| compound | space group | method | result |
|---|---|---|---|
| Ag4BaBr6 | I-42m, #121 | r2SCAN+rVV10 | mean Bader charge on silver atoms 0.47 e; mean Bader charge on barium atoms 1.59 e; mean Bader charge on bromine atoms -0.58 e |
| Cr2Ti4Ge3C3 | C2/c, #15 | r²SCAN | mean Bader charge on titanium atoms 1.54 e; mean Bader charge on chromium atoms 1.03 e; mean Bader charge on germanium atoms -0.89 e; mean Bader charge on carbon atoms -1.86 e |
| Pt4ScCa2Si3 | P-4m2, #115 | r²SCAN | mean Bader charge on calcium atoms 1.43 e; mean Bader charge on scandium atoms 1.57 e; mean Bader charge on platinum atoms -1.58 e; mean Bader charge on silicon atoms 0.62 e |
| GdTeO3F | P2_1/m, #11 | r²SCAN | mean Bader charge on gadolinium atoms 2.30 e; mean Bader charge on tellurium atoms 2.34 e; mean Bader charge on oxygen atoms -1.27 e; mean Bader charge on fluorine atoms -0.81 e |
| GaIrRuSc | Pmmm, #47 | r²SCAN | mean Bader charge on scandium atoms 1.56 e; mean Bader charge on ruthenium atoms -0.76 e; mean Bader charge on iridium atoms -1.26 e; mean Bader charge on gallium atoms 0.46 e |
| Ga2Ir4MgSc | P4/mmm, #123 | r²SCAN | mean Bader charge on scandium atoms 1.61 e; mean Bader charge on magnesium atoms 1.63 e; mean Bader charge on iridium atoms -1.17 e; mean Bader charge on gallium atoms 0.73 e |
| Ni3Mg2Si Laves phase | - | r²SCAN | mean Bader charge on magnesium atoms 1.59 e; mean Bader charge on nickel atoms -0.95 e; mean Bader charge on silicon atoms -0.34 e |
| CuSc2SeS3 | R-3m | r²SCAN | mean Bader charge on copper atoms 0.67 e; mean Bader charge on scandium atoms 1.83 e; mean Bader charge on selenium atoms -0.97 e; mean Bader charge on sulfur atoms -1.12 e |